Computed values

rev-vdW-DF2 run on the reaction SiF3CH3* → CH3* + SiF3* on Si-terminated NbSi2(10-12) (remark: the surface itself rearranges; a much lower path may exist; DFT didn't follow the whole path) finished: C-Si distance in the transition state (breaking bond) = 2.50 Å, magnitude of the transition state's imaginary frequency (rigid slab) = 111 cm-1, net Bader charge on the adsorbate in the transition state = -0.85 e, zero-point correction to the forward barrier = -0.06 eV
rev-vdW-DF2 run on the reaction cyclo[C(CH3)(NCH3)N(CH3)Si]* → SiN(C(CH3)(NCH3))(CH3)* on Ir(111) finished: C-Si distance in the transition state (breaking bond) = 2.76 Å, magnitude of the transition state's imaginary frequency (rigid slab) = 44 cm-1, net Bader charge on the adsorbate in the transition state = 0.64 e, zero-point correction to the forward barrier = -0.03 eV
rev-vdW-DF2 run on fragmentation of surface-bound SiBr₃CH₃ into surface-bound SiBr₃ and CH₃ on the silicon-terminated (10-11) face of MoSi₂ in its hexagonal form finished: C-Si distance in the transition state (breaking bond) = 2.65 Å, magnitude of the transition state's imaginary frequency (rigid slab) = 112 cm-1, net Bader charge on the adsorbate in the transition state = -0.43 e, zero-point correction to the forward barrier = -0.05 eV
rev-vdW-DF2 run on the reaction SiH2CH3* → CH3* + SiH2* on Sc/Si-terminated ScSi(010) (axes c < a < b) finished: C-Si distance in the transition state (breaking bond) = 1.99 Å, magnitude of the transition state's imaginary frequency (rigid slab) = 113 cm-1, net Bader charge on the adsorbate in the transition state = -0.98 e, zero-point correction to the forward barrier = -0.09 eV
rev-vdW-DF2 run on SiCH₃* dissociation to CH₃* + Si* at the Si-terminated NiSi₂(111) surface finished: C-Si distance in the transition state (breaking bond) = 2.22 Å, magnitude of the transition state's imaginary frequency (rigid slab) = 274 cm-1, net Bader charge on the adsorbate in the transition state = -0.07 e, zero-point correction to the forward barrier = -0.05 eV
rev-vdW-DF2 run on the reaction SiH3CH2CHCH2* → CH2CHCH2* + SiH3* on Ni/Si-terminated NiSi(111) (remark: a much lower path may exist) finished: C-Si distance in the transition state (breaking bond) = 2.21 Å, magnitude of the transition state's imaginary frequency (rigid slab) = 295 cm-1, net Bader charge on the adsorbate in the transition state = -0.26 e, zero-point correction to the forward barrier = -0.06 eV
rev-vdW-DF2 run on SiI₃CH₂CHCH₂* dissociation into CH₂CHCH₂* and SiI₃* on the Co/Si-terminated CoSi(100) surface (remark: a lower path, on which other bonds change too, may exist) finished: C-Si distance in the transition state (breaking bond) = 2.40 Å, magnitude of the transition state's imaginary frequency (rigid slab) = 380 cm-1, net Bader charge on the adsorbate in the transition state = -0.44 e, zero-point correction to the forward barrier = -0.06 eV
rev-vdW-DF2 run on the reaction Si(CH3)(OCH(CH2N(CH3)2)(CH3))* → SiOCH(CH2N(CH3)2)(CH3)* + CH3* on Ni(111) finished: C-Si distance in the transition state (breaking bond) = 2.61 Å, magnitude of the transition state's imaginary frequency (rigid slab) = 116 cm-1, net Bader charge on the adsorbate in the transition state = 0.50 e, zero-point correction to the forward barrier = -0.03 eV
rev-vdW-DF2 run on scission of surface-bound Si(CH₃)₂(OH) into surface-bound Si(CH₃)(OH) and CH₃ on Ru(0001) finished: C-Si distance in the transition state (breaking bond) = 2.23 Å, magnitude of the transition state's imaginary frequency (rigid slab) = 166 cm-1, net Bader charge on the adsorbate in the transition state = 0.17 e, zero-point correction to the forward barrier = -0.02 eV
rev-vdW-DF2 run on decomposition of SiI₂CH₃* into CH₃* + SiI₂* on the Si-terminated (021) facet of TiSi₂ in the C49 structure (cell axes a < c < b) (remark: further bonds break past the saddle) finished: C-Si distance in the transition state (breaking bond) = 2.17 Å, magnitude of the transition state's imaginary frequency (rigid slab) = 231 cm-1, net Bader charge on the adsorbate in the transition state = -0.51 e, zero-point correction to the forward barrier = -0.09 eV
rev-vdW-DF2 run on SiBr₃CH₃* → SiBr₃* + CH₃* on Si-terminated tetragonal WSi₂(112) finished: C-Si distance in the transition state (breaking bond) = 2.33 Å, magnitude of the transition state's imaginary frequency (rigid slab) = 504 cm-1, net Bader charge on the adsorbate in the transition state = -0.37 e, zero-point correction to the forward barrier = -0.06 eV
rev-vdW-DF2 run on reaction SiC* → C* + Si* on Ru/Si-terminated CsCl-type RuSi(110) finished: C-Si distance in the transition state (breaking bond) = 2.15 Å, magnitude of the transition state's imaginary frequency (rigid slab) = 89 cm-1, net Bader charge on the adsorbate in the transition state = -1.43 e, zero-point correction to the forward barrier = -0.03 eV
rev-vdW-DF2 run on SiI₂CH₃* → CH₃* + SiI₂* on the Si-terminated TiSi(210) surface (b < c < a) (remark: further bonds break past the saddle) finished: C-Si distance in the transition state (breaking bond) = 2.23 Å, magnitude of the transition state's imaginary frequency (rigid slab) = 246 cm-1, net Bader charge on the adsorbate in the transition state = -0.97 e, zero-point correction to the forward barrier = -0.08 eV
rev-vdW-DF2 run on scission of surface-bound Si(CH₃)(CHCH₂) into surface-bound SiCH₃ and CH₂CH on Cu(111) (remark: the saddle has no imaginary mode on a rigid slab) finished: C-Si distance in the transition state (breaking bond) = 3.19 Å, net Bader charge on the adsorbate in the transition state = 0.01 e, zero-point correction to the forward barrier = -0.04 eV
rev-vdW-DF2 run on cyclo[C(CH₃)(SiH₂)CHCHCHCH]* decomposition to adsorbed methylcyclopentadienyl and SiH₂* over Si-terminated PtSi(011) (indexed with b < a < c) finished: C-Si distance in the transition state (breaking bond) = 2.21 Å, magnitude of the transition state's imaginary frequency (rigid slab) = 65 cm-1, net Bader charge on the adsorbate in the transition state = 0.08 e, zero-point correction to the forward barrier = -0.04 eV
rev-vdW-DF2 run on the reaction SiC* → C* + Si* on Ni-terminated δ-Ni2Si(100) (axes b < a < c) finished: C-Si distance in the transition state (breaking bond) = 2.80 Å, magnitude of the transition state's imaginary frequency (rigid slab) = 60 cm-1, net Bader charge on the adsorbate in the transition state = -0.50 e, zero-point correction to the forward barrier = -0.01 eV
rev-vdW-DF2 run on reaction vtms* → Si(CH3)3* + CH2CH* on Al-terminated θ-CuAl2(001), vtms: vinyltrimethylsilane, SiC5H12 finished: C-Si distance in the transition state (breaking bond) = 2.60 Å, magnitude of the transition state's imaginary frequency (rigid slab) = 175 cm-1, net Bader charge on the adsorbate in the transition state = -1.84 e, zero-point correction to the forward barrier = -0.04 eV
rev-vdW-DF2 run on dissociation of adsorbed SiH₃CH₃ into adsorbed CH₃ and SiH₃ on the Si-terminated CoSi₂(111) surface finished: C-Si distance in the transition state (breaking bond) = 2.39 Å, magnitude of the transition state's imaginary frequency (rigid slab) = 354 cm-1, net Bader charge on the adsorbate in the transition state = -0.12 e, zero-point correction to the forward barrier = -0.06 eV
rev-vdW-DF2 run on the reaction SiI3CH2CHCH2* → CH2CHCH2* + SiI3* on Si-terminated IrSi(011) (axes b < a < c) finished: C-Si distance in the transition state (breaking bond) = 2.48 Å, magnitude of the transition state's imaginary frequency (rigid slab) = 228 cm-1, net Bader charge on the adsorbate in the transition state = -0.81 e, zero-point correction to the forward barrier = -0.05 eV
rev-vdW-DF2 run on reaction SiCH3* → CH3* + Si* on Si-terminated MnP-type RhSi(011) (axes b < a < c) finished: C-Si distance in the transition state (breaking bond) = 2.20 Å, magnitude of the transition state's imaginary frequency (rigid slab) = 288 cm-1, net Bader charge on the adsorbate in the transition state = 0.14 e, zero-point correction to the forward barrier = -0.05 eV
rev-vdW-DF2 run on dissociation of adsorbed SiF₃CH₃ into adsorbed CH₃ and SiF₃ on the Si-terminated Mo₃Si(110) surface (remark: DFT didn't follow the whole path) finished: C-Si distance in the transition state (breaking bond) = 2.41 Å, magnitude of the transition state's imaginary frequency (rigid slab) = 174 cm-1, net Bader charge on the adsorbate in the transition state = -0.65 e, zero-point correction to the forward barrier = -0.04 eV
rev-vdW-DF2 run on loss of one Si atom from adsorbed SiCH₃ to the Mo(110) surface, leaving CH₃* and Si*, at a carbon precoverage of 12.5 atoms per nm², cell cross-section 1.12 nm^2 (remark: the layer has a lower arrangement that the search missed; the barrier may be too high, as the path starts above the reactants' lowest state; the surface itself rearranges; counts from the reactant's rearranged layer; the top may be too high, as its layer is in a higher form than the reactant's; may include a further rebuilding of the surface; the barrier may be too low, as DFT didn't follow the whole path) finished: C-Si distance in the transition state (breaking bond) = 2.46 Å, magnitude of the transition state's imaginary frequency (rigid slab) = 207 cm-1, net Bader charge on the adsorbate in the transition state = -0.68 e, zero-point correction to the forward barrier = -0.04 eV